Computed values

* Fe2BiSbO8 [Immm], +1.6% uniaxial strain along [100]: BLYP N(E) within ~0.4 eV of E_F 0.264 states/eV per atom, maximum local spin moment 3.817 μ_B
* Ta2Nb4Mo3W3 [I4/mmm]: PBEsol N(E) within ~0.4 eV of E_F 0.719 states/eV per atom, G_VRH 88.17 GPa, E_Hill 236.3 GPa, maximum zone-centre phonon frequency ω_max of the modelled cell 250.2 cm⁻¹, energy relative to the composition-weighted average of TaNb2Mo3 and TaNb2W3 in their P4/mmm forms 0.725 meV/atom, Poisson's ratio (Voigt–Reuss–Hill average) 0.340
* La2CuAgPt4Zn4 [P2/m]: r²SCAN N(E) within ~0.4 eV of E_F 0.417 states/eV per atom, maximum zone-centre phonon frequency ω_max of the modelled cell 261.7 cm⁻¹, energy relative to the composition-weighted average of LaAgPt2Zn2 and LaCuPt2Zn2 in their Cccm forms 0.025 meV/atom
* Ba2AuCuAs2 [Amm2]: HSE06 N(E) within ~0.4 eV of E_F 0.053 states/eV per atom
* Y2PtAl [Amm2]: PBEsol N(E) within ~0.4 eV of E_F 0.895 states/eV per atom
* ZnAu [R-3m], 1/1 superlattice: PBEsol N(E) within ~0.4 eV of E_F 0.290 states/eV per atom, Drude plasma energy ħω_p averaged over directions 8.381 eV, ħω_p,ab 7.775 eV, ω_p ∥ c 9.477 eV, (ρλ)_avg over directions 8.734 10⁻¹⁶ Ω m², ρ_0λ within the basal plane 9.123 10⁻¹⁶ Ω m²
* NiPt5Cu4Ga2 [C2/m]: optB86b-vdW N(E) within ~0.4 eV of E_F 0.449 states/eV per atom
* PbGe5P6 [Cm]: r2SCAN+D3(BJ) N(E) within ~0.4 eV of E_F 0.080 states/eV per atom
* ZnGa3N4 [P-43m]: BEEF-vdW N(E) within ~0.4 eV of E_F 0.483 states/eV per atom, maximum zone-centre phonon frequency ω_max of the modelled cell 627.4 cm⁻¹, energy relative to the composition-weighted average of ZnN and GaN in their F-43m forms 15.07 meV/atom
* rocksalt titanium nitride [Fm-3m]: HSE06 N(E) within ~0.4 eV of E_F 0.299 states/eV per atom
* V4Ru6ZnIn [I4/mmm]: LDA N(E) within ~0.4 eV of E_F 0.859 states/eV per atom
* Ge6MoWCo4 [I4/mmm]: r²SCAN N(E) within ~0.4 eV of E_F 0.771 states/eV per atom
* Ca5NbO6 [C2/m]: HLE17 N(E) within ~0.4 eV of E_F 0.548 states/eV per atom
* Ru2Ge [Immm]: OFR2 N(E) within ~0.4 eV of E_F 0.966 states/eV per atom
* Sr2Bi2Se7 [Imma]: r²SCAN N(E) within ~0.4 eV of E_F 0.281 states/eV per atom
* Zr2CO [P4mm]: SCAN N(E) within ~0.4 eV of E_F 0.301 states/eV per atom
* Pd3CuAg2 [P-3m1]: r²SCAN N(E) within ~0.4 eV of E_F 0.822 states/eV per atom, maximum zone-centre phonon frequency ω_max of the modelled cell 200.8 cm⁻¹, energy relative to the composition-weighted average of PdCu and PdAg in their Pm-3m forms 42.68 meV/atom
* PtGa2S4 [C2/m]: rVV10 (remark: doubtful: a missing or small moment may come from starting with too little spin, or none) N(E) within ~0.4 eV of E_F 0.455 states/eV per atom
* La3SbBi2 [Immm]: v2-sregTM N(E) within ~0.4 eV of E_F 0.171 states/eV per atom
* In3AlP2Sb2 [Pm]: BEEF-vdW N(E) within ~0.4 eV of E_F 0.033 states/eV per atom
* Sc2Co3Ir3B4 [Cmmm]: HSE06 (remark: doubtful: it relaxed to a cell whose proportions differ from the given one's by over 8%) N(E) within ~0.4 eV of E_F 0.249 states/eV per atom, G_VRH 140.8 GPa, E_Hill 357.2 GPa, maximum zone-centre phonon frequency ω_max of the modelled cell 888.8 cm⁻¹, energy relative to the composition-weighted average of ScIr3B2 and ScCo3B2 in their P6/mmm forms 9.095 meV/atom, Poisson's ratio (Voigt–Reuss–Hill average) 0.268
* GeSi [I4/mmm]: TM N(E) within ~0.4 eV of E_F 0.449 states/eV per atom
* Ba4Sc4AsP3 [I4mm]: MS-PBEl N(E) within ~0.4 eV of E_F 0.888 states/eV per atom
* Ga7N3Sb4 [R3]: MS2 N(E) within ~0.4 eV of E_F 0.154 states/eV per atom
* MoSi2C3 [P6_3mc]: HSE06 N(E) within ~0.4 eV of E_F 0.196 states/eV per atom, G_VRH 143.1 GPa, E_Hill 356.9 GPa, elastic modulus C11 451.9 GPa, elastic modulus C12 151.6 GPa, elastic modulus C13 96.46 GPa
* monoclinic Pt3Si: BEEF-vdW N(E) within ~0.4 eV of E_F 0.341 states/eV per atom
* Al3BP3Sb [Pmm2], on the lattice of Al3BP3As: r²SCAN N(E) within ~0.4 eV of E_F 0.070 states/eV per atom
* SrCaAg2Cu2Si4 [C222]: HSE06 N(E) within ~0.4 eV of E_F 0.261 states/eV per atom, G_VRH 49.52 GPa, E_Hill 123.6 GPa, maximum zone-centre phonon frequency ω_max of the modelled cell 421.8 cm⁻¹, energy relative to the composition-weighted average of SrAgCuSi2 and CaAgCuSi2 in their I-4m2 forms 4.086 meV/atom, Poisson's ratio (Voigt–Reuss–Hill average) 0.248
* Co3RhAs4 [Pm]: r2SCAN+rVV10 N(E) within ~0.4 eV of E_F 0.518 states/eV per atom, energy relative to the composition-weighted average of RhAs and CoAs in their Pnma forms 17.89 meV/atom
* Zr6AlGa2N3 [C2/m]: LDA (VWN) N(E) within ~0.4 eV of E_F 0.379 states/eV per atom
* Zr8Co2NiPt [P422]: HSE06 N(E) within ~0.4 eV of E_F 0.846 states/eV per atom, G_VRH 16.70 GPa, E_Hill 47.85 GPa, elastic modulus C11 169.4 GPa, elastic modulus C12 166.7 GPa, elastic modulus C13 70.80 GPa
* La3Y3Bi3Te2Se [Cm]: r2SCAN+D3(BJ)-ATM N(E) within ~0.4 eV of E_F 0.461 states/eV per atom, energy relative to the composition-weighted average of LaYBiTe and LaYBiSe in their R3m forms 7.388 meV/atom